Crystal & Symmetry & System & Functional & Remark & Result \\
\hline
Ruddlesden-Popper Sr2TiO4 with 2 Al for Ti and 1 O vacancy in 4 formula units & - & lowest arrangement found, stress-free, space group Cmmm & DD-PBE0 on r²SCAN+rVV10 geometries & not checked against measurements & calculated E$_{g}$ 3.46 eV \\
gaseous WS⁺ & - & cation of: tungsten monosulfide & ωB97M-V//ωB97X-D3(BJ) & - & multiplicity of the electronic ground state 4 \\
gaseous SiBr(OMe)⁻ & - & doublet, anion of: bromo(methoxo)silicon & ωB97X-D3(BJ) & - & R_Si–Br 2.470 angstrom; R_Si–O 1.707 angstrom; Br–Si–O angle 98 ° \\
amorphous SiO$_{2}$ surface bearing 4.1 OH groups per nm² & - & reaction O-H* + MoO2Br2 → O-MoO2Br* + HBr at a full inhibitor layer of (dimethylamino)trimethylsilane (bound by SiMe3(NMe2) + H* → SiC3H9* + C2H7N; 2.8 per nm²), 10 Pa gas pressure, 1.45 nm² cell & transition-state theory on optB88-vdW//r²SCAN+rVV10 & not checked against measurements; one patch of a glass that a learned potential made; the slab has a lower form; with estimated vibrations & Arrhenius activation energy E$_{a}$ with the adsorbed state as initial state, T = 400 °C 1.29 eV; log k (base 10, k in s⁻¹) for the surface reaction from the adsorbed state at 400 °C 2.3; log10(k$_{rev}$/s⁻¹) at 400 °C 5.9; log10(k$_{des}$/s⁻¹) of the gaseous product at 400 °C 13.1; lg of the reactive collision probability at the surface at 400 °C -11.4 \\
elementary step NH$_{2}$NH* + * → NH$_{2}$* + NH* on Mo(110) & - & - & r²SCAN+rVV10//rev-vdW-DF2 & not checked against measurements & surface reaction energy ΔE, each adsorbate in its own cell -2.47 eV \\
the gas-phase dissociative ionization e⁻ + Se(OEt)2 → Se(OEt)⁺ + OEt + 2 e⁻ & - & - & r²SCAN-D4//ωB97X-D3(BJ) & not checked against measurements; a structure keeps a stray imaginary mode & thermodynamic threshold (T = 0 K) 10.66 eV \\
LuNi4B & P6/mmm & r2SCAN structure & GGA-PBEsol & - & areal ballistic conductance for transport normal to the (0001) plane 0.655 ×10¹⁵ S/m²; areal ballistic conductance for transport normal to the (10$\bar{1}$0) plane 0.369 ×10¹⁵ S/m²; areal ballistic conductance for transport normal to the (11$\bar{2}$0) plane 0.371 ×10¹⁵ S/m²; areal ballistic conductance for transport normal to the (10$\bar{1}$1) plane 0.508 ×10¹⁵ S/m² \\
carbon (C) & No. 227 & substitutional Mn & DD-RSH-CAM & less sure for a partly filled d or f shell; this method missed its lab check & (+/0) thermodynamic transition level above the valence band edge 1.83 eV; (+/0) thermodynamic transition level below the conduction band edge 3.73 eV; (0/−) thermodynamic transition level above the valence band edge 3.27 eV; (0/−) thermodynamic transition level below the conduction band edge 2.29 eV \\
HF adsorbed on bare GaN(10-10) & - & coverage 1.01 per nm², reacted: split into F (on Ga) and H (on N), 1 F-H bond opened & r²SCAN+rVV10 & - & ΔE$_{c}$,nl on adsorption (nonlocal dispersion term) -0.07 eV \\
5-layer stack of BN in Ab Bc Ab Bc Ca stacking & - & stacking notation starts at the bottom, capitals mark anions & HSE06 on r²SCAN+rVV10 geometries & not checked against measurements & E$_{v}$(K) vs. top-surface vacuum level -6.395 eV; layer 1 contribution to the VBM (layers counted from the bottom) 97 %; layer 2 contribution to the VBM (layers counted from the bottom) 0.00 %; layer 3 contribution to the VBM (layers counted from the bottom) 3 %; layer 4 contribution to the VBM (layers counted from the bottom) 0.00 %; layer 5 contribution to the VBM (layers counted from the bottom) 0.00 % \\
pair of Ru(0001) electrodes separated by amorphous Al$_{2}$O$_{3}$ & - & Al atom (bonded to 4 O at 1.74 to 1.77 Å; 4.4 Å into the amorphous Al2O3 from the electrode's outer plane) in a stack & PBEsol ΔSCF on r²SCAN geometries & atoms' shifts narrowly missed their lab check; one small model of the interface; the stack has a lower, rebuilt form; the shift's zero is unsure by a few tenths of an eV; the frozen core made Al's shifts 12% off in test molecules & Al 2p core-level shift with respect to the mean binding energy in a-Al$_{2}$O$_{3}$ 3–5.5 Å from the metal 0.33 eV; initial-state Al 2p binding-energy shift, referenced to the average in the a-Al$_{2}$O$_{3}$ at 3–5.5 Å from the metal 0.19 eV; core-hole screening contribution to the Al 2p shift with respect to the average line in the amorphous Al$_{2}$O$_{3}$ between 3 and 5.5 Å from the metal 0.14 eV \\
Fe(CO)$_{3}$⁺ + H + 2e⁻ channel in electron ionization of gaseous FeH(CO)$_{3}$ & - & - & r²SCAN-D4//ωB97X-D3(BJ) & not checked against measurements & thermodynamic threshold (T = 0 K) 10.43 eV \\
Zr at the Cu(111)/bilayer graphene coincidence interface & - & substituting for Cu 0.7 Å from the interface plane, one solute atom per 0.66 nm², matched at 12:13 surface cells, rotated by 16.1°, graphene strained by -1.5% and -1.5% & r²SCAN+rVV10 & not checked against measurements; an idealized interface, with no sites tried inside the graphene & E$_{seg}$ relative to a substitutional site in bulk Cu (negative if bound) -1.14 eV \\
5-layer MoS$_{2}$ with AbA CaC AcA CbC BcB stacking & - & stacking notation starts at the bottom, capitals mark anions & r²SCAN+rVV10 & not checked against measurements & mean electrostatic potential at the atomic positions in layer 5 referenced to that in layer 4 (bottom layer counted first) -8.7 mV; interlayer charge transfer (electrons moving from layer 4 up to layer 5) 0.05 ×10¹² cm⁻² \\
amorphous In-Ga-Zn oxide (In:Ga:Zn = 1:4:1) & - & O atom (bonded to 1 In and 2 Ga; 3.27 Å from the defect) at an O vacancy (charge +2; the missing O was bonded to 1 In and 2 Ga; nearest metals Ga at 2.4 Å, In at 2.5 Å, Ga at 2.9 Å, Ga at 2.9 Å and Ga at 3.3 Å) & HSE06 on r²SCAN geometries & such values missed their lab check; a learned potential made the glass & oxygen-17 quadrupolar coupling C_Q 5.44 MHz \\
atomic O adsorbed on Ir(111) precovered with 1.9 acac per nm² & - & 1.61 nm² cell, acac: acetylacetonate & rev-vdW-DF2 & - & net atoms-in-molecules (AIM) charge of the adsorbate -0.80 e; change in work function due to adsorption 0.10 eV; harmonic ν$_{max}$ of the adsorbate 488 cm⁻¹ \\
amorphous MgAl2O4 & - & reaction Mg-O + H2O → Mg-OH + H-O of one molecule with one Mg-O bond, lowest found in a search over such bonds & r²SCAN+rVV10 & this method missed its lab check on reaction energies; a learned potential made the glass; the search is unsure in glasses with a metal; includes a lasting rearrangement of the glass & energy change on reaction, starting from the free gas and the gas-free glass (negative when favoured) -1.00 eV \\
gaseous Zn(acac)2 & - & name: bis(acetylacetonato)zinc & ωB97M-V//ωB97X-D3(BJ) & not checked against measurements & VIE 8.43 eV; AIE 7.94 eV; adiabatic electron affinity (AEA) 0.02 eV; first VDE of the corresponding monoanion 0.37 eV \\
gas-phase reaction Pt(MeCp)Me3 + H2 → PtHMe3 + MeCpH & - & - & transition-state theory on ωB97M-V//PBE0-D3(BJ) & not checked against measurements; oxidative addition wasn't searched & log10 of the reaction frequency per molecule (s⁻¹) in 100 Pa of co-reactant at 200 °C -14.9; log10 of the reaction frequency per molecule (s⁻¹) in 100 Pa of co-reactant at 300 °C -11.6; log10 of the reaction frequency per molecule (s⁻¹) in 100 Pa of co-reactant at 400 °C -9.3 \\
reaction of the WO$_{3}$ model cluster WO$_{2}$(OH)-OWO$_{2}$OH with two molecules of HF in water that breaks the W–O bond & - & microsolvated by 3 additional H2O, c(preassociated etchant) = 1 mol/L, entering ligand first adds to the metal center & ωB97M-V/C-PCM//B3LYP-D4 & this method missed its lab check; no saddle was found, so a constrained structure stands in for it; includes the metal's uptake of water; the metal may hold too few waters; forms with a further bridge, which can be much lower, were left out & ΔG(separated reactants → W-O cleavage TS3) at 25 °C -17.7 kJ/mol \\
pristine CoO(100) surface & - & reaction Co* + NbF5(g) → [1 Nb in Co's place, with 3 F adsorbed]* + CoF2(g) at a top Co atom (originally bonded to 5 O), simulation cell with a 1.42 nm² cross-section parallel to the surface & r²SCAN+rVV10 & not checked against measurements & ΔE$_{rxn}$ of the conversion 0.33 eV \\
oxygen vacancy near the a-SiO$_{2}$/a-InGaZnO$_{4}$ interface (model 2) & - & at a depth of 3.0 Å in amorphous SiO$_{2}$ from interface 2, 2-fold coordinated by Si & TASK & one site in one model; a metastable level in HSE06; a nearby site is lower; a lower state of another sort isn't counted; the same calculation in HSE06 missed its lab check & (+1/0) charge transition level above the VBM of amorphous InGaZnO$_{4}$ 1.46 eV \\
alpha-calcium fluoride & - & $\mathrm{v_{Ca}}$-$\mathrm{H_{i}}$, charge -1, atom: Ca with 8 F at 2.25 to 2.41 Å, 3.8 Å from the defect & r²SCAN & - & ground-state partial charge on calcium from Bader analysis 1.69 e; defect-induced change in the Bader charge on calcium 0.00 e \\
amorphous Si$_{28}$B$_{24}$N$_{54}$C$_{8}$H$_{10}$ cell representing SiBCN with 8 at.% H & - & reaction Si-C + H2O → Si-OH + H-C of one molecule with one Si-C bond, one site picked for a low-lying TS, d(Si–C) = 1.93 Å, attacked Si bound to 3 N + 1 C, leaving C to 2 B + 2 Si, ∠Si–C–X = 95°, 112°, 129° & rev-vdW-DF2 on r²SCAN+rVV10 geometries & the same calculation in r2SCAN+rVV10 missed its lab check on reaction energies; the glass is a bond-switching model; this glass's gap and easiest reactions may be those of defects & energy change on reaction, starting from the free gas and the gas-free glass (negative when favoured) -0.92 eV \\
the reaction cyclo[CH2CH2CH2CH2CH2]* → cyclo[CH2CH2CH2CH2CH]* + H* on Si-terminated TiSi(210) (axes b < c < a) & - & - & optB88-vdW//rev-vdW-DF2 & not checked against measurements & surface reaction energy ΔE, each adsorbate in its own cell 0.47 eV \\
formation of rearranged CF$_{3}$CFC(O)CF$_{3}$⁺ from C$_{5}$F$_{10}$O by electron impact in the gas phase (other products: CF$_{3}$ + 2e⁻) & - & parent molecule: perfluoro(3-methyl-2-butanone) & r²SCAN-D4//ωB97X-D3(BJ) & - & thermodynamic threshold (T = 0 K) 13.15 eV \\
bixbyite indium oxide & - & $\mathrm{Al_{In}}$-$\mathrm{C_{O}}$, C1 geometry, q = +2 & r²SCAN & the structure may be metastable in r2SCAN & average distance between the defect C atom and 2 neighboring O atoms 1.284 angstrom; average distance between the defect Al atom and 3 neighboring O atoms 1.777 angstrom; net μ$_{spin}$ 0 Bohr magnetons \\
a-GaZnO (Ga:Zn = 2:1) & - & Ga atom (neighbours O at 1.79, 1.84 and 1.90 Å; H at 1.64 Å; nearest metal Ga at 3.00 Å; 1.64 Å from the defect) at an O vacancy holding one H (charge +1; as H on metal; the missing O was bonded to 3 Ga; nearest metals Ga at 1.8 Å, Ga at 2.0 Å, Ga at 2.3 Å, Ga at 3.3 Å and Zn at 3.4 Å) & LAK on r²SCAN geometries & such values missed their lab check; a learned potential made the glass & ⁷¹Ga quadrupolar coupling constant C_Q 20.5 MHz; asymmetry parameter of the nuclear quadrupole interaction 0.36 \\
single Cu interstitial in amorphous SiOₓ, x = 1.5 & - & charge +1 e, most stable site in each amorphous cell, cell-averaged & r²SCAN & the glass is a bond-switching model & spin moment of the whole cell (N↑ − N↓) 0 Bohr magnetons \\
amorphous In-Zn oxide (In:Zn = 2:1) & - & O atom (bonded to 4 Zn at 1.90 to 2.11 Å), defect-free, quenched sample 1 & HSE06 on r²SCAN geometries & such values missed their lab check; a learned potential made the glass & oxygen-17 quadrupolar coupling C_Q 2.91 MHz \\
wurtzite AlN with Ca on 16.7% of the cation sites and Ta on 8.33% of the cation sites & - & stress-free, one quasi-random Al36Ca8Ta4N48 cell & DFT-LDA & - & piezoelectrically stiffened longitudinal sound velocity along the c axis 8.15 km/s \\
electron-impact fragmentation of TaOF$_{2}$ gas into the cation TaOF⁺ and the atomic anion F⁻ & - & - & B2GP-PLYP-D3(BJ)//ωB97X-D3(BJ) & not checked against measurements & thermodynamic threshold (T = 0 K) 11.42 eV \\